Computed values

## Ti2Co2Pd [P4/mbm], (100) surface, 6.7 Å film
HSE06 results
theoretical bandgap: 0.00 eV

## monoclinic ZrTeS4 [C2/m, #12], 2D sheet, 5 layers thick
r²SCAN+D3(BJ) results
ionisation energy: 5.98 eV

## monoclinic SrSb2 (010) surface [P21/m, #11], t_film = 8.7 Å
r2SCAN results
density of states N(E) averaged over approximately EF ± 0.2 eV: 0.243 states/eV per atom

## MgHf2O5 [Cmcm]
MACE-MPA-0 (machine-learned potential) results
formation energy from the elements: -3.48 eV/atom

## monoclinic Sc3Zn4Al2 (001) surface [C2/m, #12], t_film = 7.3 Å
HSE03 results
theoretical bandgap: 0.00 eV

## triclinic AuAg4In [P-1, #2]
BLYP results
density of states N(E) averaged over approximately EF ± 0.4 eV: 0.282 states/eV per atom

## hexagonal WNi7 [P-6m2, #187]
PBEsol results
remark: doubtful: the average over energy may be far from the value at the Fermi level itself, and can even change the other way
density of states N(E) averaged over approximately EF ± 0.4 eV: 1.281 states/eV per atom

## orthorhombic CsH2I [Pmmn, #59]
PBEsol+D3(BJ) results
remark: without LO-TO splitting
ω_max(Γ): 4057 cm^-1

## hexagonal Mg2NiSi (11-20) surface [P63/mmc, #194], t_film = 10.2 Å
r2SCAN results
average nearest-neighbor distance ⟨dNN⟩: 2.502 Å
slab thickness d between the centres of the outermost atoms: 8.779 Å
min. internuclear distance: 2.220 Å

## orthorhombic TiNb2Ru6Al3 (001) surface [Immm, #71], t_film = 12.9 Å
PBEsol results
work function: 4.62 eV

## D019 WCo3 [P63/mmc, #194]
PBEsol+DMFT results
largest screened d-shell local moment in the paramagnetic phase: 0.217 μB
largest equal-time local magnetic moment of any d shell: 1.452 μB

## BaSn2O3 [Imma]
HSE06 results
theoretical bandgap: 1.27 eV

## cubic ZrIr2Zn [Fm-3m, #225], Zn_Ir⁰, 32 atoms/cell
HSE06 results
density of states N(E) averaged over approximately EF ± 0.4 eV: 0.156 states/eV per atom

## monoclinic ZrGa2Al3 [C2/c, #15]
PET-MAD-S 1.6 (machine-learned potential) results
formation energy from the elements: -0.32 eV/atom

## tetragonal KBaTa2O6 [I4/mmm, #139], N_O, 1 of 18 replaced
PBEsol results
density of states N(E) averaged over approximately EF ± 0.4 eV: 0.145 states/eV per atom

## monoclinic Ga2Ge2O7 (010) surface [P21/c, #14], t_film = 4.9 Å
HSE06 results
average nearest-neighbor distance ⟨dNN⟩: 1.795 Å
slab thickness d between the centres of the outermost atoms: 3.948 Å
min. internuclear distance: 1.742 Å

## tetragonal IrRh4Al5 [P4/mmm, #123], V_Al⁰ (site 2 of 3), pure-element reservoirs, 40-atom supercell
PBEsol results
formation energy: 2.49 eV

## cubic Cs2ThI6 [Fm-3m, #225]
PBEsol results
Voigt–Reuss–Hill shear modulus: 5.04 GPa
Hill-averaged Young's modulus: 12.99 GPa
second-order elastic constant C11: 15.15 GPa
second-order elastic constant C12: 7.68 GPa
second-order elastic constant C44: 6.17 GPa

## NbS3-I [P-1], Zr substituting for Nb (site 1 of 2), 1 in 8
r²SCAN+D3(BJ) results
cell length a: 4.978 Å
b-axis lattice constant: 6.782 Å
lattice constant c: 9.072 Å
average distance from the impurity site to the 8 nearest atoms: 2.606 Å
change in cell volume per atom: -0.177 %

## monoclinic Y2ZnSn [P21/m, #11]
r2SCAN results
min. internuclear distance: 2.756 Å

## trigonal TiCo2NiSi5 [P3m1, #156], V_Ni⁰, pure-element reservoirs, 36-atom supercell
PBEsol results
formation energy: 2.72 eV

## monoclinic BaCaAu2Bi2 [C2/m, #12]
r2SCAN results
theoretical bandgap: 0.00 eV

## monoclinic La2Ni3Si2 [C2/m, #12]
PBEsol results
θD from the mean sound velocity: 295.5 K

## Ir3Ni7 [C2/m], (100) surface, 12.6 Å film
HSE06 results
density of states N(E) averaged over approximately EF ± 0.2 eV: 0.728 states/eV per atom

## Mg2OS [Pmmn], neutral H interstitial, 32-atom cell, from the pure elements
OFR2 results
remark: doubtful: it includes the strain energy of another functional's geometry
formation energy: 3.61 eV

## monoclinic KHTeOF4 [P21, #4], V_F⁰ (site 3 of 4), 32 atoms/cell
HSE06 results
mean radial shift ⟨Δr⟩ of the defect's first neighbours (negative if inward): -0.172 Å
displacement d_max of the most displaced host atom: 0.347 Å

## monoclinic LaYSn2 [Pm, #6]
r²SCAN+SOC results
mean atomic volume: 30.0 Å3/atom

## orthorhombic Sn2InSbSe5 [Cmc21, #36], 2D sheet, 2 layers thick
r²SCAN+rVV10 results
theoretical direct band gap: 1.154 eV

## trigonal RbAg3Te2 [P-3m1, #164], H_i⁰, 36 atoms/cell
AK13 results
total magnetic moment per cell: 1 μB
highest spin moment of any atom: 0.136 μB

## orthorhombic WRuCu2Al6 [Amm2, #38], W_Cu⁰ (14-fold site), pure-element reservoirs, 30-atom supercell
HSE06 results
remark: doubtful: it includes the strain energy of another functional's geometry
formation energy: 0.34 eV

## Sr2FeO3 [Immm], (001) surface, 12.4 Å film
HSE06 results
highest spin moment of any atom: 3.529 μB

## rhombohedral WPd4 [R-3m, #166]
HSE12s results
density of states N(E) averaged over approximately EF ± 0.4 eV: 0.823 states/eV per atom